DFT results

r2SCAN gives Au on B's site in Al7BN8 in Cm (an ordered alloy) (remark: this charge state isn't settled) a Bader charge on Au for defect charge state q = +1 of 0.71 e and a Bader charge on Au for defect charge state q = 0 of 0.58 e.